Simulation summary

1. bond scission in SiH$_{2}$Br$_{2}$* yielding SiH$_{2}$Br* + Br* on Si-terminated HfSi(210) (axes chosen so that b < c < a): r2SCAN+rVV10//rev-vdW-DF2 (remark: the same calculation in rev-vdW-DF2 missed its lab check; it probably has a faster way to split) forward activation barrier from the adsorbed reactant 0.20 eV, transition-state energy relative to the gas-phase reactant -1.86 eV
2. hydroxylated α-cristobalite SiO$_{2}$(101) (4.9 OH/nm², single silanols), etch step (*O)SiCl3 + HCl(g) + H2O(g) → *OH + H2O(g) + SiCl4(g) (HCl breaking the last Si-O back bond, with H2O as the proton's relay; once the site has reacted with 2 HCl), cell area 1.63 nm²: r2SCAN+rVV10 (remark: not checked against measurements) E(separated products) − E(separated reactants) 0.54 eV, reaction energy from separated reactants to separated products at the most favorable site found 0.45 eV, energy of reaction from infinitely separated reactants to surface-bound products prior to desorption -0.59 eV, energy to remove the two co-adsorbed product molecules to the gas phase 1.13 eV
3. amorphous In-Ga mixed oxide with a molar In-to-Ga ratio of 1:5, Ga atom (bonded to 4 O; 3.50 Å from the defect) at interstitial H (charge -1; as H on metal; nearest metals Ga at 1.5 Å, Ga at 2.7 Å, Ga at 2.9 Å, In at 3.2 Å and Ga at 3.3 Å): DFT-r2SCAN (remark: such values missed their lab check; a learned potential made the glass; usually not the lowest form at this charge; includes a lasting rearrangement of the glass) ⁷¹Ga NMR quadrupolar coupling parameter C_Q 21.9 MHz, electric field gradient asymmetry parameter 0.41
4. 4H-SiC, sulfur-titanium pair (S$_{\mathrm{C}}$–Ti$_{\mathrm{Si}}$), 4H polytype, charge 0, spin 1, on the quasi-cubic site of C and the quasi-cubic site of Si, about C3v symmetry, nucleus: C with 4 Si at 1.86 to 1.89 Å, 5.31 Å from the atom with the most spin, mean of 3 alike: r2SCAN on HSE06 geometries atomic spin population (Voronoi partitioning) 0.009 electrons
5. free-standing wurtzite (P6_3mc) GaN(0001) slab with 7 cation layers, 2×2 cell, 3 pairs of OH⁻ (+ face) and H⁺ (− face), 1 Ga → Al per 35 Å² cell, dopants in the outermost cation plane at the + face: PBEsol on r2SCAN+rVV10 geometries (remark: the same calculation in r2SCAN+rVV10 missed its lab check) ΔE$_{seg}$ vs. mid-slab site (< 0 if segregation is favored) -0.542 eV per Al
6. amorphous InGaZnO_x (In/Ga/Zn molar ratio 5/1/3), O atom (bonded to 3 In and 1 Zn; 3.19 Å from the defect) at an O vacancy with one H 3.7 Å away (charge +1; as H on metal; the missing O was bonded to 3 In and 1 Zn; the metals nearest to the vacant site are Zn at 1.6 Å, In at 2.1 Å, In at 2.6 Å, Zn at 3.0 Å and In at 3.0 Å): DFT-r2SCAN (remark: such values missed their lab check; a learned potential made the glass) ¹⁷O quadrupolar coupling constant C_Q 1.83 MHz, electric field gradient asymmetry parameter 0.67
7. IrO$_{2}$ (P4$_{2}$/mnm), rutile-type, pulled along [110] with all other stress components at zero: DFT-r2SCAN small-strain Young's modulus 472 GPa
8. Al (Fm-3m), Rh randomly substituted for Al, 12.0 defects per 100 lattice sites: r2SCAN on PBEsol geometries approximate relative contribution of aluminum to the PDOS at E$_{F}$ 52 %, approximate relative contribution of rhodium to the PDOS at E$_{F}$ 48 %